At the HSE level, La2H2Te2SeS (space group Pm, monoclinic) (remark: doubtful) shows a mean electron effective mass of 1.17 electron masses.

At the TASK level, Ag2ZnSiS2TeSe (space group P1, triclinic) shows a mean electron effective mass of 0.22 electron masses.

According to optB86b-vdW, ZnSiSe3 (space group R-3, rhombohedral) has a mean electron effective mass of 0.09 electron masses.

According to r2SCAN+rVV10, Bi2S2Se (space group R3m) has a mean electron effective mass of 0.20 electron masses.

At the r²SCAN level, ordered SrTe0.4S0.4Se0.2 (space group C2/m, monoclinic) (remark: doubtful) shows a mean electron effective mass of 0.40 electron masses.

At the r2SCAN+D3(BJ) level, GaPOSeS2 (space group P1, triclinic) shows a mean electron effective mass of 0.83 electron masses.

At the GGA-PBEsol level, ordered ZnS0.5Se0.25Te0.25 (space group P-4m2, tetragonal) shows a mean electron effective mass of 0.12 electron masses.

According to GGA-PBEsol, CuAl2Se3Cl (space group Cm) has a mean electron effective mass of 0.20 electron masses.

According to r²SCAN, TlSbTeO6 (space group P312) has a mean electron effective mass of 0.39 electron masses.

At the BLYP level, Pb3Ge2Se2Te3 (space group R3m, rhombohedral) shows a mean electron effective mass of 0.21 electron masses.

At the rev-vdW-DF2 level, CaSbS2Br (space group C2/m, monoclinic) shows a mean electron effective mass of 0.39 electron masses.

According to GGA-PBEsol, K2PbSnCl6 (space group R3, rhombohedral) has a mean electron effective mass of 0.73 electron masses.

According to r²SCAN, ordered RhBiSe0.5S0.5 (space group P2_1, monoclinic) has a mean electron effective mass of 0.43 electron masses.

At the r²SCAN level, AuCdAlS3 (space group Cm, monoclinic) shows a mean electron effective mass of 0.20 electron masses.

At the r²SCAN level, SrPb2O2Br2 (space group C2/m, monoclinic) shows a mean electron effective mass of 0.51 electron masses.

According to r2SCAN+rVV10, Tl2SrPbBr6 (space group R3, rhombohedral) has a mean electron effective mass of 0.98 electron masses.

According to optB88-vdW, Zr3S2Se4 (space group P3m1) has a mean electron effective mass of 0.53 electron masses.

At the rSCAN level, NaBO2 (space group I-42d, tetragonal) shows a mean electron effective mass of 0.55 electron masses.

According to GGA-PBEsol, MgAlInS4 (space group P222, orthorhombic) has a mean electron effective mass of 0.24 electron masses.

According to GGA-PBEsol, Zn2Cd2Se2TeS (space group P1) has a mean electron effective mass of 0.08 electron masses.

According to GAM, CuGaC4P3N (space group R3m, rhombohedral) has a mean electron effective mass of 2.02 electron masses.

At the DFT-LDA level, Rb2SrSn2Se4 (space group C2/m, monoclinic) shows a mean electron effective mass of 0.29 electron masses.

At the r2SCAN+rVV10 level, ordered In0.5Al0.5S0.5Se0.5 (space group Pm, monoclinic) (remark: doubtful) shows a mean electron effective mass of 0.57 electron masses.

According to DFT-LDA, Rb2AgBiCl6 (space group Fm-3m, cubic) (cell parameters taken from Cs2AgBiCl6) has a mean electron effective mass of 0.35 electron masses.